DFT results

Calculations on B1 Co8 Ir10 Mn2 (P-6m2) with r2SCAN meta-GGA yield a theoretical density of 15.27 g/cm3, a decomposition energy (negative if stable) of 119 meV per atom, a cohesive energy of 5.81 eV per atom and a total density of states (TDOS) at EF of 0.62 per eV per atom. With r2SCAN meta-GGA, we obtain for As1 Ge3 Sb2 Ti3 (P4/nmm) a rigidity modulus of 76 GPa and an elastic modulus of 186 GPa. With r2SCAN meta-GGA, we obtain for Hg1 Mg1 O2 (P6_3/mmc) a theoretical density of 8.00 g/cm3, a decomposition energy (negative if stable) of -2 meV per atom and a cohesive energy of 3.65 eV per atom. Calculations on B2 Ge2 O5 (C2/c) with HSE06 hybrid DFT yield a mean atomic volume of 17.7 Å³/atom. Calculations on Ga15 La8 O36 Sb1 (Cm) with r²SCANh yield a magnetic moment of 0.00 μ_B/atom. With r²SCAN+D4, we obtain for Al1 Ra1 Sb1 Te2 Zn1 (P222_1) a bulk modulus K of 42 GPa. Calculations on N3 U1 Y2 (Immm) with r2SCAN meta-GGA yield a maximum local magnetic moment of 1.52 Bohr magnetons, a saturation magnetic polarisation Js of 0.00 T, a magnitude of the spin polarisation P at the Fermi energy of 0.00 % and a ferromagnetic stabilization energy relative to the lowest competing magnetic order of -46 meV per magnetic atom. With r²SCAN+rVV10 with independent particles and HSE06's gap, where absorption reaches 1 per μm, we obtain for Ba4 Cu1 Li3 P4 (P6_3/mmc) (gap: HSE06, wavelength: 589, thickness: 500) (remark: 0.52 eV above the gap) an absorption onset (α = 1 μm⁻¹) of 1.66 eV.